{"formula": "NbTaC2", "sg": "#25", "xc": "PET-OMat-S (machine-learned potential)", "bulk elastic modulus [GPa]": 269}
{"formula": "B2 HfRu", "xc": "revPBE", "bulk elastic modulus [GPa]": 195}
{"formula": "SnNaIBr2", "sg": "#123", "xc": "PET-MAD-S 1.6 (machine-learned potential)", "bulk elastic modulus [GPa]": 19}
{"formula": "IrAl3", "sg": "Pmm2", "xc": "PET-OMAD-S (machine-learned potential)", "bulk elastic modulus [GPa]": 151}
{"formula": "hcp copper", "xc": "EAM (force field)", "bulk elastic modulus [GPa]": 143, "experimental value": "Cu (Fm-3m): bulk modulus = 137.8 GPa"}
{"formula": "Al2Ga3InN6", "sg": "#8", "xc": "PBE", "bulk elastic modulus [GPa]": 168}
{"formula": "MnFe2Co3", "sg": "P4/mmm", "xc": "PET-OMat-S (machine-learned potential)", "bulk elastic modulus [GPa]": 137}
{"formula": "GaBAs2", "sg": "P3m1", "xc": "PET-OMAD-S (machine-learned potential)", "bulk elastic modulus [GPa]": 89}
{"formula": "Al3P2As", "sg": "#44", "xc": "PET-OMat-S (machine-learned potential)", "bulk elastic modulus [GPa]": 77}
{"formula": "CrMnO3", "sg": "#146", "xc": "PET-OMat-S (machine-learned potential)", "bulk elastic modulus [GPa]": 174}
{"formula": "IrNiGe", "sg": "Pmn21", "xc": "PET-OMat-S (machine-learned potential)", "bulk elastic modulus [GPa]": 197}
{"formula": "B2 ZrRu", "sg": "Pm-3m", "xc": "PET-OMat-S (machine-learned potential)", "bulk elastic modulus [GPa]": 180}
{"formula": "NiTaSi", "sg": "#216", "xc": "PBEsol", "bulk elastic modulus [GPa]": 203}
{"formula": "WTa", "sg": "#65", "xc": "EAM (force field)", "bulk elastic modulus [GPa]": 248}
{"formula": "Ge3N2P2", "sg": "#11", "xc": "PET-OMat-S (machine-learned potential)", "bulk elastic modulus [GPa]": 76}
{"formula": "SnC3O8", "sg": "#5", "xc": "MACE-MPA-0 (machine-learned potential)", "bulk elastic modulus [GPa]": 80}